Relaxed structures from a DFT study of Zn on Hf's site near the interface of amorphous HfO2 on amorphous InGaZnO4

They can include metastable forms and reference structures, such as a clean host or a free molecule. Learned potentials proposed many of the starting structures, and made any amorphous part.

A periodic cell (Ga40Hf79In40O320Zn41, charge -1, net moment 1 μB), relaxed in HSE06:
520
Lattice="11 11 0 -11 11 0 0 0 26.3517" pbc="T T T"
O 7.983 12.026 0.032
O -3.119 12.054 0.048
O -4.955 8.433 0.092
O 6.099 8.466 0.084
In 1.7 20.292 0.147
O 0.102 1.31 0.268
In 1.719 9.34 0.258
O 4.417 5.78 0.427
O 4.375 16.728 0.414
O -5.869 11.114 0.463
O 5.082 11.19 0.534
O -7.575 8.277 0.633
O 3.453 8.323 0.664
Ga 0.864 15.313 0.706
Ga 0.903 4.392 0.775
O -0.629 5.617 0.848
In -1.452 13.125 0.882
O -0.6 16.579 0.873
In -1.74 2.416 0.994
Zn -5.853 13.042 0.993
Zn 5.233 13.086 1.02
O 0.17 8.013 1.146
O 0.221 18.921 1.11
O -3.338 9.799 1.495
O 7.721 9.796 1.495
O -3.799 5.456 1.637
Zn -4.046 7.513 1.569
Zn 6.982 7.5 1.562
O -3.809 16.429 1.669
In -6.21 9.58 1.783
In 4.86 9.606 1.793
In -1.261 20.452 1.809
O 0.726 21.268 1.794
O 1.86 5.541 1.946
In -1.302 9.582 1.874
O 0.757 10.338 1.871
In -9.285 12.108 1.911
In 1.929 12.069 1.89
Zn -3.776 11.607 2.021
O 0.757 13.834 1.99
O 1.863 16.353 1.962
Zn 7.289 11.59 2.063
O 0.948 3.099 2.197
Ga -1.992 5.604 2.206
In 3.662 6.64 2.189
O -7.436 13.126 2.177
O 6.755 13.507 2.234
Ga -1.99 16.502 2.202
In 3.634 17.623 2.153
O -2.25 7.494 2.332
O 3.668 13.201 2.251
O -2.221 18.434 2.319
O -4.443 13.428 2.359
Ga 0.686 6.879 2.514
Ga 0.664 17.736 2.459
O -1.777 14.664 2.634
O -1.753 3.796 2.684
O -1.774 11.892 2.654
O -5.667 7.77 2.76
O 5.377 7.79 2.764
O -7.842 10.442 2.79
O 3.235 10.494 2.837
O 9.175 12.051 2.773
Zn -4.858 15.236 2.845
Zn 2.87 3.764 2.94
Zn 2.961 14.831 2.908
Zn 6.216 15.247 2.87
O 2.017 7.93 3.144
O 1.983 18.809 3.118
O 4.462 4.893 3.438
O -5.175 10.853 3.371
O 5.892 10.907 3.403
Ga -9.379 9.606 3.532
O 4.539 15.925 3.472
Ga 1.664 9.701 3.59
O -0.533 16.914 3.626
O -0.519 6.04 3.653
Zn -6.826 11.92 3.662
Zn 4.242 11.958 3.734
Zn -2.906 13.46 3.798
In 0.098 14.833 3.784
In 0.092 3.992 3.903
O -0.751 9.334 3.938
Zn 8.195 13.485 3.9
O -0.705 20.3 3.897
O -9.825 11.611 4.066
O 1.218 11.631 4.118
O -3.351 6.001 4.539
In -1.922 7.644 4.535
O -3.346 17.006 4.543
In -1.885 18.601 4.505
In -0.823 11.4 4.597
In 10.162 11.367 4.582
O 1.986 15.042 4.585
O 1.992 4.114 4.676
In -5.234 7.17 4.714
In 5.813 7.216 4.733
Ga -4.193 10.389 4.824
O 3.716 6.893 4.928
Ga 6.845 10.403 4.868
O -3.766 8.655 4.986
O 7.291 8.671 4.982
O -4.24 14.275 5.04
O 6.784 14.268 5.037
O 3.67 17.845 4.964
O -0.823 2.708 5.219
O -2.85 11.672 5.227
O -0.78 13.639 5.203
O 8.187 11.646 5.316
O -8.959 9.441 5.403
O -7.284 12.672 5.377
O 3.74 12.728 5.423
O 2.075 9.481 5.452
In 3.66 4.9 5.552
In 3.627 15.848 5.554
Ga -3.752 4.821 5.892
Ga -3.753 15.817 5.886
Zn -5.592 13.148 6.043
Ga -8.016 8.04 6.123
Ga 3.008 8.054 6.116
In -9.004 11.61 6.066
In 2.011 11.643 6.108
Zn 5.44 13.16 6.082
O -5.374 5.612 6.31
O 5.637 5.641 6.304
O -5.045 11.091 6.318
O 5.957 11.093 6.344
O -1.108 7.519 6.478
O -0.055 10.753 6.501
O -1.098 18.503 6.456
O -0.051 21.749 6.489
O -6.277 8.485 6.733
O 4.742 8.495 6.75
Zn 0.376 8.804 6.76
Zn 0.366 19.798 6.756
Ga -0.376 14.055 6.949
Ga -0.383 3.062 6.97
Ga -3.285 11.977 7.074
Ga 7.732 11.971 7.133
O 1.811 7.431 7.343
O -2.683 4.898 7.4
O 0.053 15.768 7.438
O -2.687 15.896 7.395
O 1.798 18.442 7.375
O 0.053 4.777 7.452
Ga -6.147 10.158 7.465
Ga 4.859 10.163 7.495
O 0.985 1.922 7.599
O 3.305 4.539 7.571
Ga -1.259 6.106 7.595
O 0.987 12.929 7.613
O 3.275 15.521 7.571
Ga -1.258 17.096 7.583
Zn -5.467 6.977 7.72
Zn 5.541 6.98 7.736
O -7.893 10.713 7.692
O 3.124 10.743 7.728
O -4.548 13.246 7.696
O 6.467 13.248 7.725
O -1.813 2.173 7.8
O -1.822 13.171 7.762
Zn 1.741 5.619 8.071
O -2.571 10.601 8.072
O 8.449 10.597 8.12
Zn 1.727 16.624 8.085
In -0.632 11.383 8.43
In 10.393 11.387 8.437
O -3.834 7.294 8.69
O 7.175 7.291 8.703
O 0.58 9.533 8.839
O 0.574 20.533 8.837
In -3.214 3.472 8.938
In -3.216 14.458 8.92
O -5.276 10.418 9.033
O 5.738 10.421 9.059
Zn 2.022 2.265 9.154
Ga -8.645 10 9.249
Zn 2.014 13.271 9.172
Ga 4.193 4.548 9.26
O 4.502 6.452 9.274
O -0.776 6.675 9.34
In -3.468 9.204 9.263
In 7.54 9.196 9.29
Ga 2.353 10.009 9.266
Ga 4.184 15.546 9.259
O 4.493 17.445 9.259
O -0.776 17.668 9.329
Zn -5.511 12.397 9.444
Zn 5.489 12.404 9.468
O -7.077 13.695 9.547
O 3.919 13.697 9.557
O -7.393 8.91 10.014
O 3.61 8.914 10.016
O -4.907 15.488 9.997
O 6.091 15.492 9.999
O 2.388 5.407 10.108
Ga -0.122 8.333 10.071
O 2.384 16.402 10.111
Ga -0.121 19.325 10.067
O -8.862 11.474 10.27
O 2.131 11.477 10.291
O -3.837 12.964 10.283
O 7.166 12.97 10.299
O -0.923 11.905 10.39
O 10.09 11.907 10.399
In -4.69 6.607 10.546
Ga 3.141 18.139 10.546
O -2.012 3.97 10.621
In 6.312 6.601 10.557
Ga 3.143 7.143 10.551
O -1.749 9.025 10.594
O -2.016 14.963 10.611
O -1.741 20.011 10.61
Ga -1.396 5.694 10.794
Ga -1.401 16.688 10.784
O 1.348 2.763 10.938
O 1.339 13.768 10.951
O 1.371 7.9 11.071
O -4.542 8.778 11.075
O 6.456 8.773 11.093
Ga -6.106 9.846 11.101
Ga 4.896 9.85 11.107
O 1.37 18.893 11.067
O -5.986 11.673 11.29
O 5.01 11.678 11.306
In -2.683 11.688 11.374
In 8.33 11.689 11.375
Ga 1.69 4.416 11.627
O -2.846 6.444 11.613
Zn -10.357 11.615 11.558
Zn 0.626 11.613 11.559
In -7.631 12.854 11.564
In 3.361 12.856 11.579
Ga 1.686 15.421 11.638
O -2.844 17.437 11.616
Zn -4.219 14.372 11.695
Zn 6.778 14.37 11.706
O -0.015 5.212 11.903
O -6.471 6.735 11.868
O 4.529 6.736 11.88
O -0.024 16.214 11.903
O 3.47 3.923 12.154
O 3.466 14.925 12.164
In -1.14 3.251 12.482
In -2.426 8.458 12.537
In -1.142 14.252 12.48
In -2.426 19.451 12.55
O 0.263 9.943 12.557
O 0.28 20.949 12.557
O -6.766 9.427 12.788
O 4.224 9.425 12.789
Ga 4.45 5.224 12.893
O -3.069 13.181 12.892
O 7.935 13.18 12.898
Ga 4.45 16.231 12.892
Ga 1.035 8.322 12.958
O -2.956 10.512 13.001
O 8.058 10.511 13.002
Ga 1.039 19.322 12.954
O -4.828 15.532 13.15
O -0.228 1.568 13.187
O -0.232 12.566 13.184
O 6.173 15.538 13.15
O -8.374 12.029 13.309
O 2.623 12.024 13.322
O 1.994 6.699 13.444
O -0.628 7.484 13.353
O 1.995 17.697 13.439
O -0.626 18.492 13.362
Zn -5.471 8.289 13.507
Zn 5.516 8.271 13.493
O 1.145 3.917 13.592
O 1.138 14.92 13.596
Zn -3.254 5.809 13.728
Zn -3.261 16.801 13.735
O -3.772 7.648 13.833
O 7.218 7.639 13.835
O -1.621 4.618 13.991
Zn -0.708 10.725 13.963
Zn 10.295 10.725 13.957
O -1.625 15.617 13.993
Hf 0.216 5.73 14.132
Zn -7.743 10.334 14.14
Hf 0.212 16.736 14.136
Zn 3.259 10.331 14.15
Hf 1.425 2.126 14.469
Hf 1.42 13.127 14.472
Hf -3.588 11.965 14.625
Hf 7.42 11.969 14.624
O 4.249 5.515 14.718
O 1.838 8.857 14.734
O 4.253 16.523 14.718
O 1.845 19.861 14.724
O -5.355 13.252 15.077
O 5.655 13.261 15.075
Hf 2.98 7.144 15.261
O -6.286 8.215 15.328
O 4.707 8.21 15.322
Hf 2.983 18.153 15.258
O -2.04 10.88 15.371
O 8.966 10.885 15.371
Hf -5.345 15.229 15.406
Hf 5.663 15.24 15.404
O -10.335 11.318 15.502
O 0.663 11.311 15.508
O -3.659 5.195 15.674
O -4.912 10.829 15.726
O 6.089 10.825 15.712
O -2.575 13.347 15.718
O 8.433 13.354 15.717
O -3.669 16.187 15.683
O 1.642 5.671 15.818
O -8.13 13.614 15.849
O 2.87 13.617 15.845
O 1.639 16.687 15.813
O 0.09 2.786 15.935
O -0.8 6.008 15.918
O 0.078 13.776 15.927
O -0.805 17.004 15.921
O -7.663 10.744 16.046
O 3.342 10.743 16.057
Hf -1.813 4.266 16.203
Hf -1.81 15.258 16.198
Hf -6.482 12.256 16.537
Hf 4.535 12.256 16.529
Hf -1.003 1.152 16.566
Hf -1.008 12.145 16.568
Hf -9.681 9.741 16.716
Hf 1.317 9.734 16.72
Hf -5.151 9.029 16.786
Hf 5.847 9.024 16.773
O -3.471 8.044 16.932
O 7.515 8.027 16.913
O 2.406 7.854 17.131
O -0.184 8.251 17.133
O 2.414 18.87 17.125
O -0.18 19.251 17.113
O -5.632 15.253 17.335
O 5.392 15.27 17.336
Hf 0.607 6.403 17.448
Hf 1.763 3.336 17.492
Hf 1.775 14.336 17.491
Hf 0.609 17.404 17.452
O -0.103 15.32 17.641
O -0.112 4.333 17.654
O -0.509 10.595 17.804
O 10.5 10.599 17.796
O -5.888 7.402 17.911
O 5.104 7.394 17.905
O -2.683 4.605 17.962
O 5.869 12.455 18.031
O -2.686 15.593 17.955
Hf -1.948 8.748 18.135
O -5.16 12.463 18.05
Hf -4.245 17.085 18.148
Hf -1.952 19.734 18.111
Hf -4.24 6.101 18.158
O -1.66 1.962 18.298
O -8.742 10.278 18.349
O -1.651 12.96 18.3
O -7.544 13.264 18.267
O 3.492 13.263 18.254
O 2.263 10.248 18.358
O -5.889 9.918 18.511
O 5.114 9.908 18.507
O 7.974 10.383 18.53
O 2.118 16.131 18.535
O 2.107 5.131 18.553
O -3.034 10.394 18.556
O 1.015 1.988 18.683
O 1.056 12.969 18.672
Hf -7.462 8.502 19.02
Hf 3.561 8.488 19.018
O -2.853 7.176 19.197
Hf -5.799 14.198 19.164
Hf 5.248 14.19 19.151
O -2.865 18.156 19.174
Hf -1.143 3.743 19.313
O -0.39 6.129 19.323
Hf -1.147 14.752 19.303
O -0.407 17.092 19.309
Hf -1.313 11.389 19.645
Hf 9.706 11.395 19.632
O -5.142 5.28 19.697
O 1.688 7.758 19.691
Hf 6.341 11.221 19.745
Hf -8.467 11.83 19.719
Hf 2.592 11.828 19.683
O -5.161 16.263 19.691
O 1.668 18.741 19.668
Hf -4.689 11.246 19.752
O -1.006 19.92 19.912
O -0.998 8.982 19.957
O -4.178 13.482 20.181
O 6.868 13.49 20.171
Hf 1.388 5.745 20.382
O -6.463 12.281 20.381
O 4.59 12.253 20.359
Hf 1.399 16.751 20.373
O -2.344 4.754 20.527
O -2.363 15.737 20.52
O -6.722 7.585 20.645
O -7.971 9.916 20.594
O 3.03 9.915 20.612
O -10.462 11.136 20.617
O 0.546 11.161 20.614
O 4.285 7.582 20.654
O 0.448 15.002 20.707
O -1.272 2.17 20.756
O 0.411 4.034 20.76
O -1.274 13.17 20.751
O -6.86 14.828 20.794
O 4.213 14.797 20.789
Hf -1.722 6.66 20.908
O 8.142 11.139 20.89
O -2.885 11.157 20.913
Hf -1.734 17.643 20.897
Hf 0.82 9.111 21.032
Hf 0.755 20.091 21.061
O -5.003 9.916 21.434
O 6.025 9.903 21.42
O 2.316 12.973 21.388
O -8.776 12.971 21.45
Hf 4.676 5.715 21.591
Hf 4.689 16.703 21.585
Hf -3.445 3.536 21.738
O 0.18 7.028 21.742
Hf -3.476 14.535 21.74
O 0.177 17.953 21.735
O -3.093 18.77 21.829
O -3.064 7.81 21.85
Hf 0.417 13.201 21.85
Hf 0.337 2.228 21.977
O 2.561 5.936 21.984
O 2.587 16.892 21.954
Hf -6.814 9.195 22.233
Hf 4.234 9.236 22.25
O -4.462 5.19 22.28
Hf -6.89 13.334 22.324
Hf 4.171 13.309 22.323
O -4.495 16.191 22.278
Hf 8.014 9.74 22.367
Hf -3.09 9.761 22.379
O -0.902 20.448 22.424
O 2.099 8.692 22.597
O -0.921 9.539 22.56
O 2.106 19.632 22.553
O -2.017 5.617 22.846
O -6.977 11.217 22.831
O -2.048 16.582 22.833
O 4.103 11.228 22.852
O -4.859 13.422 22.886
O 6.226 13.385 22.889
O -5.887 7.358 23.063
O 5.114 7.401 23.089
O -2.201 2.907 23.222
O 4.145 4.289 23.216
O -2.312 13.861 23.246
O 4.192 15.251 23.201
Hf 1.564 6.972 23.445
O 0.629 11.78 23.443
Hf -3.734 6.712 23.548
O 0.394 14.338 23.508
Hf -3.723 17.706 23.54
Hf 1.541 17.925 23.456
O 0.451 0.901 23.63
O 0.465 3.467 23.568
O -2.49 11.093 24.005
O 8.486 11.107 23.957
O -3.738 8.746 24.097
O 7.343 8.726 24.089
Zn -0.589 21.293 24.137
Hf -1.275 4.446 24.339
O -7.725 13.117 24.321
O 3.274 13.103 24.298
Hf -1.308 15.383 24.328
Hf -0.596 10.4 24.358
O -7.011 9.233 24.461
O 3.983 9.281 24.499
Hf 7.441 12.869 24.504
O 0.127 6.037 24.593
O -4.881 11.297 24.576
Hf -3.704 12.985 24.572
O 0.123 16.909 24.568
O 2.99 6.373 24.695
O 6.145 11.287 24.659
O 2.995 17.292 24.665
Hf -6.888 11.2 24.843
O -5.07 5.863 24.888
O 0.637 8.638 24.904
Hf 4.154 11.245 24.899
O -5.09 16.856 24.877
O 0.744 19.398 24.856
Hf 1.284 2.085 25.033
Hf 1.201 13.034 24.989
Hf 4.016 4.407 25.181
O -2.463 6.338 25.219
Hf 3.975 15.34 25.161
O -2.464 17.334 25.22
Hf -6.404 7.403 25.294
Hf 4.62 7.459 25.309
O -2.735 3.561 25.604
O -2.768 14.591 25.589
Hf 7.457 9.996 25.726
Hf -3.706 10.014 25.761
O -5.446 14.107 25.755
O 5.532 14.141 25.782
Hf -0.776 18.248 25.803
Hf -0.826 7.283 25.855
O -1.694 9.234 25.871
O -0.213 11.778 25.905
O -0.267 14.3 25.924
O -1.557 20.244 25.875
O -0.246 3.321 26.003
O 2.275 3.759 26.029
O -8.683 11.294 25.985
O 2.243 14.662 26
O 2.366 11.387 26.115
Zn -4.191 4.752 26.224
Zn -4.14 15.813 26.221
